Simulation summary

| Formula | System | Method | Remark | ⁶⁷Zn quadrupole coupling C_Q (eQV_zz/h) [MHz] |
|---|---|---|---|---|
| a-InGaZnO4 | Zn atom (bonded to 5 O; 3.88 Å from the defect) at interstitial H (charge -1; as H on metal; nearest metals Zn at 1.6 Å, Zn at 1.8 Å, In at 2.7 Å, In at 2.7 Å and Zn at 3.2 Å) | HSE06 on r²SCAN geometries | such values missed their lab check; a learned potential made the glass; usually not the lowest form at this charge; includes a lasting rearrangement of the glass | 22.0 |